{"formula": "chalcopyrite ZnSiN₂", "case": "carriers: holes", "xc": "full matrix elements in PBEsol, on HSE06's bands", "hole mobility from full matrix elements [cm²/(V s)]": 48}
{"formula": "RuOsSi₄", "sg": "Cmce, #64", "case": "carriers: holes", "xc": "full matrix elements in PBEsol, on HSE06's bands", "hole mobility from full matrix elements [cm²/(V s)]": 1300}
{"formula": "In₇AlP₈", "sg": "F4̄3m, #216", "xc": "full matrix elements in PBEsol, on HSE06's bands", "hole mobility from full matrix elements [cm²/(V s)]": 150}
{"formula": "Be₅Te₄S", "sg": "I4̄, #82", "case": "carriers: holes", "xc": "full matrix elements in PBEsol, on HSE06's bands", "hole mobility from full matrix elements [cm²/(V s)]": 320}
{"formula": "ZnBe3Se4", "sg": "Pmn21", "case": "carriers: holes", "xc": "full matrix elements in PBEsol, on HSE06's bands", "hole mobility from full matrix elements [cm²/(V s)]": 160}
{"formula": "BeGeN2", "sg": "I-42d", "case": "carriers: holes", "xc": "full matrix elements in PBEsol, on HSE06's bands", "hole mobility from full matrix elements [cm²/(V s)]": 130}
{"formula": "Ga2Si2As2TeSe", "sg": "P3m1", "case": "carriers: holes", "xc": "full matrix elements in PBEsol, on HSE06's bands", "hole mobility from full matrix elements [cm²/(V s)]": 170}
{"formula": "molybdenite (MoS₂)", "sg": "P6₃/mmc, #194", "case": "carriers: holes", "xc": "full matrix elements in PBEsol, on HSE06's bands", "hole mobility from full matrix elements [cm²/(V s)]": 420}
{"formula": "Be4Te3S", "sg": "I-42m", "case": "carriers: holes", "xc": "full matrix elements in PBEsol, on HSE06's bands", "hole mobility from full matrix elements [cm²/(V s)]": 290}
{"formula": "zinc-blende GaP", "sg": "F-43m", "case": "carriers: holes", "xc": "full matrix elements in PBEsol, on HSE06's bands", "hole mobility from full matrix elements [cm²/(V s)]": 260}
{"formula": "CdZn₃Se₄", "sg": "P4̄3m, #215", "xc": "full matrix elements in PBEsol, on HSE06's bands", "hole mobility from full matrix elements [cm²/(V s)]": 60}
{"formula": "CuBTe₂", "sg": "I4̄2d, #122", "case": "carriers: holes", "xc": "full matrix elements in PBEsol, on HSE06's bands", "hole mobility from full matrix elements [cm²/(V s)]": 3100}
{"formula": "InAlSb2", "sg": "I-42d", "case": "carriers: holes", "xc": "full matrix elements in PBEsol, on HSE06's bands", "hole mobility from full matrix elements [cm²/(V s)]": 490}